Compound, Case, Theory, Remark, Result
"vacancy-compensated Gd-doped Pca2₁ HfO₂, Gd on 12.5% of cation sites and vacancies on 3.12% of O sites", "stress-free, one Hf₂₈Gd₄O₆₂ SQS, monodomain, 1 = long axis, 3 = polarization direction with fluorite as the nonpolar reference", hybrid DFT (HSE06), not checked against measurements, "piezoelectric strain constant d33 -0.9 pm/V; piezoelectric strain constant d31 -0.5 pm/V; piezoelectric strain constant d32 -2.2 pm/V; piezoelectric strain constant d15 1.2 pm/V; piezoelectric strain constant d24 7.1 pm/V; d33,f with in-plane substrate clamping, along c -1.72 pm/V"
"vacancy-compensated Mg-doped Pca2₁ ZrO₂, Mg on 6.25% of cation sites and vacancies on 3.12% of O sites", "stress-free, one Zr₃₀Mg₂O₆₂ SQS, monodomain, 1 = long axis, 3 = polarization direction with fluorite as the nonpolar reference", r2SCAN+rVV10, not checked against measurements, "piezoelectric strain constant d33 -0.7 pm/V; piezoelectric strain constant d31 4.3 pm/V; piezoelectric strain constant d32 -5.0 pm/V; piezoelectric strain constant d15 1.4 pm/V; piezoelectric strain constant d24 15.4 pm/V; d33,f with in-plane substrate clamping, along c -1.40 pm/V"
"scandium-doped wurtzite AlN, 33.3% of cation sites, column-ordered along the c direction", "fully relaxed Al₃₂Sc₁₆N₄₈ supercell, single-domain", hybrid DFT (HSE06), -, "piezoelectric strain constant d33 18.8 pm/V; piezoelectric strain constant d31 -6.9 pm/V; piezoelectric strain constant d15 -2.4 pm/V; d33,f with in-plane substrate clamping, along c 10.74 pm/V"
"Al/F co-substituted polar orthorhombic HfO₂, Al at 12.5% of the cation sublattice and F at 6.25% of the anion sublattice", "stress-free, one Hf₂₈Al₄O₆₀F₄ SQS, monodomain, 1 = long axis, 3 = polarization direction with fluorite as the nonpolar reference", hybrid DFT (HSE06), "not checked against measurements; a more distorted form of the stress-free polar phase is lower; uncertain, as one strain is very soft", piezoelectric strain constant d33 -5.5 pm/V; piezoelectric strain constant d31 -20.8 pm/V; piezoelectric strain constant d32 0.8 pm/V; piezoelectric strain constant d15 -24.7 pm/V; piezoelectric strain constant d24 1.9 pm/V
polar orthorhombic (Pca21) Hf0.5Zr0.5O2 with Cd on 6.25% of the cation sites and compensating vacancies on 3.12% of the O sites, "stress-free, one quasi-random Hf15Zr15Cd2O62 cell, single domain, axis 1 the long one and 3 along the polarization as counted from fluorite", DFT (LDA), not checked against measurements, "piezoelectric strain constant d33 -2.5 pm/V; piezoelectric strain constant d31 0.4 pm/V; piezoelectric strain constant d32 -3.1 pm/V; piezoelectric strain constant d15 -0.1 pm/V; piezoelectric strain constant d24 8.2 pm/V; d33,f with in-plane substrate clamping, along c -3.49 pm/V"
"vacancy-compensated In-doped Pca2₁ HfO₂, In on 12.5% of cation sites and vacancies on 3.12% of O sites", "stress-free, one Hf₂₈In₄O₆₂ SQS, monodomain, 1 = long axis, 3 = polarization direction with fluorite as the nonpolar reference", r2SCAN+rVV10, not checked against measurements, "piezoelectric strain constant d33 -1.9 pm/V; piezoelectric strain constant d31 -2.6 pm/V; piezoelectric strain constant d32 -1.3 pm/V; piezoelectric strain constant d15 -1.6 pm/V; piezoelectric strain constant d24 7.0 pm/V; d33,f with in-plane substrate clamping, along c -3.12 pm/V"
"HfO₂ (polar orthorhombic, No. 29) doped with Gd and Nb on 3.12% and 3.12% of the cation sites respectively", "stress-free, one Hf₃₀GdNbO₆₄ SQS, monodomain, 1 = long axis, 3 = polarization direction with fluorite as the nonpolar reference", DFT (LDA), not checked against measurements, "piezoelectric strain constant d33 -2.7 pm/V; piezoelectric strain constant d31 -1.7 pm/V; piezoelectric strain constant d32 -1.8 pm/V; piezoelectric strain constant d15 -1.7 pm/V; piezoelectric strain constant d24 7.9 pm/V; d33,f with in-plane substrate clamping, along c -3.85 pm/V"
HfO₂ in the polar orthorhombic Pca2_1 structure doped with Sn at 3.12% of cation sites and containing uncompensated O vacancies at 3.12% of O sites, "stress-free, one Hf₃₁SnO₆₂ SQS, monodomain, 1 = long axis, 3 = polarization direction with fluorite as the nonpolar reference", r2SCAN+rVV10, not checked against measurements, "piezoelectric strain constant d33 -1.7 pm/V; piezoelectric strain constant d31 -2.9 pm/V; piezoelectric strain constant d32 -2.5 pm/V; piezoelectric strain constant d15 -2.7 pm/V; piezoelectric strain constant d24 6.1 pm/V; d33,f with in-plane substrate clamping, along c -3.32 pm/V"
wurtzite GaN with 4.17% Ca and 4.17% Si on the cation sublattice, "zero pressure, one Ga₄₄Ca₂Si₂N₄₈ SQS, single-domain state", DFT (r2SCAN), the same calculation in r2SCAN+rVV10 missed its lab check, "piezoelectric strain constant d33 2.8 pm/V; piezoelectric strain constant d31 -1.4 pm/V; piezoelectric strain constant d15 -3.3 pm/V; d33,f with in-plane substrate clamping, along c 2.03 pm/V"
"wurtzite AlN doped with In (16.7% of all cation sites), with the dopants restricted to alternating c-planes", "fully relaxed Al₄₀In₈N₄₈ supercell, single-domain", DFT (LDA), the same calculation in r2SCAN+rVV10 missed its lab check, "piezoelectric strain constant d33 5.4 pm/V; piezoelectric strain constant d31 -2.5 pm/V; piezoelectric strain constant d15 -4.1 pm/V; d33,f with in-plane substrate clamping, along c 3.91 pm/V"
wurtzite GaN with 25% Zn and 25% Hf on the cation sublattice, "zero pressure, one Ga₂₄Zn₁₂Hf₁₂N₄₈ SQS, single-domain state", DFT (r2SCAN), the same calculation in r2SCAN+rVV10 missed its lab check, "piezoelectric strain constant d33 18.4 pm/V; piezoelectric strain constant d31 -6.6 pm/V; piezoelectric strain constant d15 -3.3 pm/V; d33,f with in-plane substrate clamping, along c 11.00 pm/V"
Lu-substituted wurtzite Al₀.₇₅Sc₀.₂₅N (12.5% cation-site substitution), "zero pressure, one Al₃₀Sc₁₂Lu₆N₄₈ SQS, single-domain state", hybrid DFT (HSE06), the same calculation in r2SCAN+rVV10 missed its lab check, "piezoelectric strain constant d33 26.0 pm/V; piezoelectric strain constant d31 -9.5 pm/V; piezoelectric strain constant d15 -2.3 pm/V; d33,f with in-plane substrate clamping, along c 13.35 pm/V"
Gd-substituted wurtzite AlN (41.7% cation-site substitution), "zero pressure, one Al₂₈Gd₂₀N₄₈ SQS, single-domain state", DFT (r2SCAN), the same calculation in r2SCAN+rVV10 missed its lab check, "piezoelectric strain constant d33 18.3 pm/V; piezoelectric strain constant d31 -8.7 pm/V; piezoelectric strain constant d15 -7.0 pm/V; d33,f with in-plane substrate clamping, along c 8.78 pm/V"
"ZrO₂ (polar orthorhombic, No. 29) doped with Y and Ta on 3.12% and 3.12% of the cation sites respectively", "stress-free, one Zr₃₀YTaO₆₄ SQS, monodomain, 1 = long axis, 3 = polarization direction with fluorite as the nonpolar reference", r2SCAN+rVV10, not checked against measurements, "piezoelectric strain constant d33 -2.7 pm/V; piezoelectric strain constant d31 -2.8 pm/V; piezoelectric strain constant d32 -3.0 pm/V; piezoelectric strain constant d15 -2.9 pm/V; piezoelectric strain constant d24 8.5 pm/V; d33,f with in-plane substrate clamping, along c -4.58 pm/V"
polar orthorhombic (space group No. 29) HfO₂ co-substituted with Al (6.25% of cation sites) and Sc (6.25% of cation sites) plus compensating O-site vacancies (3.12% of O sites), "stress-free, one Hf₂₈Al₂Sc₂O₆₂ SQS, monodomain, 1 = long axis, 3 = polarization direction with fluorite as the nonpolar reference", DFT (LDA), "not checked against measurements; the polar phase is strongly distorted; uncertain, as one strain is very soft; functionals disagree widely", piezoelectric strain constant d33 0.5 pm/V
In-substituted wurtzite Al₀.₈₃Sc₀.₁₇N (2.08% cation-site substitution), "zero pressure, one Al₃₉Sc₈InN₄₈ SQS, single-domain state", DFT (LDA), the same calculation in r2SCAN+rVV10 missed its lab check, "piezoelectric strain constant d33 12.0 pm/V; piezoelectric strain constant d31 -4.7 pm/V; piezoelectric strain constant d15 -3.3 pm/V; d33,f with in-plane substrate clamping, along c 7.53 pm/V"
wurtzite GaN with 2.08% Li and 4.17% Ti on the cation sublattice, "zero pressure, one Ga₄₅Ti₂LiN₄₈ SQS, single-domain state", DFT (LDA), the same calculation in r2SCAN+rVV10 missed its lab check, "piezoelectric strain constant d33 3.2 pm/V; piezoelectric strain constant d31 -1.6 pm/V; piezoelectric strain constant d15 -3.3 pm/V; d33,f with in-plane substrate clamping, along c 2.29 pm/V"
polar orthorhombic (Pca21) ZrO2 with Bi on 18.8% of the cation sites and compensating vacancies on 4.69% of the O sites, "stress-free, one quasi-random Zr26Bi6O61 cell, single domain, axis 1 the long one and 3 along the polarization as counted from fluorite", DFT (LDA), "not checked against measurements; a more distorted form of the stress-free polar phase is lower; uncertain, as one strain is very soft", piezoelectric strain constant d33 -1.6 pm/V; piezoelectric strain constant d31 -2.5 pm/V; piezoelectric strain constant d32 -5.6 pm/V; piezoelectric strain constant d15 -7.5 pm/V; piezoelectric strain constant d24 8.9 pm/V
Be-substituted wurtzite ZnO (50% cation-site substitution), "zero pressure, one Zn₂₄Be₂₄O₄₈ SQS, single-domain state", DFT (r2SCAN), the same calculation in r2SCAN+rVV10 missed its lab check; functionals disagree widely, "piezoelectric strain constant d33 4.1 pm/V; d33,f with in-plane substrate clamping, along c 2.00 pm/V"
"ZrO₂ (polar orthorhombic, No. 29) doped with Zn and Mo on 3.12% and 3.12% of the cation sites respectively", "stress-free, one Zr₃₀ZnMoO₆₄ SQS, monodomain, 1 = long axis, 3 = polarization direction with fluorite as the nonpolar reference", DFT (LDA), not checked against measurements, "piezoelectric strain constant d33 -3.5 pm/V; piezoelectric strain constant d31 -2.3 pm/V; piezoelectric strain constant d32 -2.9 pm/V; piezoelectric strain constant d15 -2.5 pm/V; piezoelectric strain constant d24 9.4 pm/V; d33,f with in-plane substrate clamping, along c -5.20 pm/V"
wurtzite Al₀.₇₅Sc₀.₂₅N with 2.08% Ca and 2.08% Si on the cation sublattice, "zero pressure, one Al₃₄Sc₁₂SiCaN₄₈ SQS, single-domain state", DFT (r2SCAN), the same calculation in r2SCAN+rVV10 missed its lab check, "piezoelectric strain constant d33 13.1 pm/V; piezoelectric strain constant d31 -5.0 pm/V; piezoelectric strain constant d15 -2.9 pm/V; d33,f with in-plane substrate clamping, along c 8.22 pm/V"
Er-substituted wurtzite GaN (8.33% cation-site substitution), "zero pressure, one Ga₄₄Er₄N₄₈ SQS, single-domain state", DFT (LDA), the same calculation in r2SCAN+rVV10 missed its lab check, "piezoelectric strain constant d33 4.8 pm/V; piezoelectric strain constant d31 -2.3 pm/V; piezoelectric strain constant d15 -3.7 pm/V; d33,f with in-plane substrate clamping, along c 3.28 pm/V"
wurtzite AlN with 8.33% In and 8.33% Lu on the cation sublattice, "zero pressure, one Al₄₀In₄Lu₄N₄₈ SQS, single-domain state", hybrid DFT (HSE06), the same calculation in r2SCAN+rVV10 missed its lab check, "piezoelectric strain constant d33 6.8 pm/V; piezoelectric strain constant d31 -2.9 pm/V; piezoelectric strain constant d15 -3.3 pm/V; d33,f with in-plane substrate clamping, along c 4.82 pm/V"
wurtzite AlN with 4.17% Li and 8.33% Hf on the cation sublattice, "zero pressure, one Al₄₂Hf₄Li₂N₄₈ SQS, single-domain state", DFT-PBEsol, the same calculation in r2SCAN+rVV10 missed its lab check, "piezoelectric strain constant d33 9.8 pm/V; piezoelectric strain constant d31 -3.9 pm/V; piezoelectric strain constant d15 -3.3 pm/V; d33,f with in-plane substrate clamping, along c 6.72 pm/V"
wurtzite-structure Al₀.₇₅Sc₀.₂₅N with 6.25% cation-site occupancy by zirconium and 2.08% charge-compensating metal-site vacancies, "zero pressure, one Al₃₂Sc₁₂Zr₃N₄₈ SQS, single-domain state", DFT (LDA), the same calculation in r2SCAN+rVV10 missed its lab check, "piezoelectric strain constant d33 28.0 pm/V; piezoelectric strain constant d31 -9.8 pm/V; piezoelectric strain constant d15 -2.3 pm/V; d33,f with in-plane substrate clamping, along c 14.96 pm/V"
Lu-substituted wurtzite Ga₀.₇₅Sc₀.₂₅N (4.17% cation-site substitution), "zero pressure, one Ga₃₄Sc₁₂Lu₂N₄₈ SQS, single-domain state", r2SCAN+rVV10, this method missed its lab check, "piezoelectric strain constant d33 10.9 pm/V; piezoelectric strain constant d31 -4.3 pm/V; piezoelectric strain constant d15 -3.5 pm/V; d33,f with in-plane substrate clamping, along c 6.68 pm/V"
wurtzite ZnO with Se on 4.17% of the anion sites, "stress-free, Zn48O46Se2 cell, single domain", DFT-PBEsol, the same calculation in r2SCAN+rVV10 missed its lab check, "piezoelectric strain constant d33 11.4 pm/V; piezoelectric strain constant d31 -5.7 pm/V; piezoelectric strain constant d15 -13.4 pm/V; d33,f with in-plane substrate clamping, along c 5.81 pm/V"
"polar Pca2₁ phase of ZrO₂ with 6.25 cat.% La and compensating vacancies on 1.56% of O sites, the La filling adjacent cation planes perpendicular to b in turn", "mechanically free, Zr₃₀La₂O₆₃ cell, monodomain, long axis as 1, polarization as 3, sign of P taken from the fluorite reference", DFT (r2SCAN), not checked against measurements, "piezoelectric strain constant d33 -2.1 pm/V; piezoelectric strain constant d31 -5.1 pm/V; piezoelectric strain constant d32 -2.4 pm/V; piezoelectric strain constant d15 -6.4 pm/V; piezoelectric strain constant d24 8.3 pm/V; d33,f with in-plane substrate clamping, along c -4.30 pm/V"
polar orthorhombic (Pca21) HfO2 with Sn on 6.25% of the cation sites, "stress-free, one quasi-random Hf30Sn2O64 cell, single domain, axis 1 the long one and 3 along the polarization as counted from fluorite", DFT (r2SCAN), not checked against measurements, "piezoelectric strain constant d33 -2.3 pm/V; piezoelectric strain constant d31 -6.3 pm/V; piezoelectric strain constant d32 -1.4 pm/V; piezoelectric strain constant d15 -4.9 pm/V; piezoelectric strain constant d24 5.4 pm/V; d33,f with in-plane substrate clamping, along c -4.08 pm/V"
wurtzite Al₀.₆₇Sc₀.₃₃N with 4.17% Zn and 4.17% Hf on the cation sublattice, "zero pressure, one Al₂₈Sc₁₆Hf₂Zn₂N₄₈ SQS, single-domain state", DFT-PBEsol, the same calculation in r2SCAN+rVV10 missed its lab check, "piezoelectric strain constant d33 42.4 pm/V; piezoelectric strain constant d31 -15.0 pm/V; piezoelectric strain constant d15 -2.6 pm/V; d33,f with in-plane substrate clamping, along c 17.89 pm/V"
wurtzite AlN with Ge on 18.8% of the cation sites and compensating vacancies on 6.25% of the cation sites, "stress-free, one quasi-random Al36Ge9N48 cell, single domain", hybrid DFT (HSE06), the same calculation in r2SCAN+rVV10 missed its lab check, "piezoelectric strain constant d33 5.8 pm/V; piezoelectric strain constant d31 -2.4 pm/V; piezoelectric strain constant d15 -2.9 pm/V; d33,f with in-plane substrate clamping, along c 4.42 pm/V"
In-substituted wurtzite Ga₀.₇₅Sc₀.₂₅N (2.08% cation-site substitution), "zero pressure, one Ga₃₅Sc₁₂InN₄₈ SQS, single-domain state", DFT (LDA), the same calculation in r2SCAN+rVV10 missed its lab check, "piezoelectric strain constant d33 9.5 pm/V; piezoelectric strain constant d31 -3.9 pm/V; piezoelectric strain constant d15 -3.9 pm/V; d33,f with in-plane substrate clamping, along c 5.85 pm/V"